Calculated properties

With SevenNet-0 (machine-learned potential), we obtain for Ga substituting for Sn in SnGe (space group F-43m) (1 in 16) a substitution energy of -0.20 eV.

Calculations on cobalt substituting for silicon (next to 2 C) in Si3C (space group P-4m2, #115) (on 1 of 24 sublattice sites) with WC (remark: doubtful: it includes the strain energy of another functional's geometry) yield a substitution energy of -0.75 eV.

With DFT-r2SCAN, we obtain for barium substituting for yttrium in tetragonal YOCl (on 1 of 8 sublattice sites) (remark: doubtful) a substitution energy of 4.50 eV.

With DFT (LDA), we obtain for iodine substituting for selenium in VTl3Se4 (space group I-43m, #217) (on 1 of 16 sublattice sites) (remark: doubtful: it includes the strain energy of another functional's geometry) a substitution energy of 0.16 eV.